- boron phosphide, (10-10)-oriented slab, ≈8 Å thick, B → In substitution at the outermost B sites: RPBE density of states N(E) averaged over approximately E_F ± 0.2 eV 0.360 states/eV per atom
- Bi5SbSeTe8 (Cm), sheet, 2 layers: r²SCAN+rVV10 ionization energy 5.08 eV
- GaBi2InO6 (R3): SevenNet-0 (machine-learned potential) arithmetic mean of the Voigt and Reuss shear moduli 37.51 GPa, Hill-averaged Young's modulus 99.48 GPa, C11 184.6 GPa, C12 112.1 GPa, C13 47.33 GPa, C33 121.5 GPa
- pyrite-type magnesium peroxide, Cl at the O position (ClO), 12.5% Cl substitution: MS2 total magnetic moment per cell 1 μ_B, highest spin moment of any atom 0.567 μ_B
- BiLiBr4 (C2/m), isolated sheet, 1 monolayer: PBE+D3(BJ) E_vac − E_CBM 4.44 eV
- (1 0 0) molybdenum diarsenide surface (C2/m), slab thickness = 15.8 Å: GGA-PBEsol workfunction 4.53 eV
- VSiC2 (P3m1), neutral Si vacancy defect (Va_Si) (site 2 of 2), 32-atom supercell, referenced to the pure elements: GGA-PBE (remark: doubtful: it includes the strain energy of another functional's geometry) E_f 5.53 eV
- cadmium chloride (P-4m2), isolated sheet, 2 monolayers: DFT-LDA E_vac − E_CBM 4.99 eV
- SnHfO4 (I4_1/amd): MACE-MPA-0 (machine-learned potential) cell volume per atom 13.4 Å³ per atom
- CdPt3 (Pm-3m): DFT-LDA (remark: doubtful: it includes the strain energy of another functional's geometry) formation energy per atom -0.15 eV atom⁻¹
- ScInN2 (R-3m), neutral In vacancy, under +2% of biaxial strain in the (0001) plane ({111} on the underlying cubic axes), 28-atom cell, from the pure elements: GGA-PBE E_f 4.30 eV
- manganese phosphorus triselenide (C2/m), isolated sheet, 1 monolayer: rev-vdW-DF2 calculated band gap 0.00 eV [experiment: bulk MnPSe3 (R-3): optical gap 2.5 eV]